Simulation summary

## otherwise clean 2×1-reconstructed Si(001) under an in-plane strain of −3.0%, reaction SiH2* → SiH* + H* (decomposition of an adsorbed fragment; the group's H moves to a surface Si atom that is bonded to its site) bridging neighbouring atoms of two dimers in one row (Si and Si), A = 2.22 nm² per surface cell
r2SCAN+rVV10 results
remark: a state with two lone dangling bonds may have a lower, spin-polarized form; its electronic state is in doubt
ZPE contribution to the reaction energy ΔE: -0.03 eV